TiMnFe2Ir2Al2 (No. 5) was studied in r2SCAN, where its elastic constant (C11) equals 231 GPa, its elastic constant (C12) equals 155 GPa, its elastic constant (C13) equals 108 GPa, its elastic constant (C22) equals 172 GPa, its elastic constant (C23) equals 148 GPa and its elastic constant (C33) equals 279 GPa. TaRuRhIn (F-43m) was studied in r2SCAN, where its plasma frequency equals 2.69 eV, its rms Fermi velocity equals 3.03 ×10⁵ m/s, its resistivity times mean free path equals 21.4 ×10⁻¹⁶ Ω m² and its spin polarisation of current equals 68 %. AgMnIrO6 (No. 163) was studied in r2SCAN, where its nearest neighbours (Mn–O) equals 1.88 Å, its nearest neighbours (Ir–O) equals 1.91 Å and its nearest neighbours (Ag–O) equals 2.28 Å. Within r2SCAN, La3YMg (No. 12) is found to have a volume of 34.5 Å³/atom.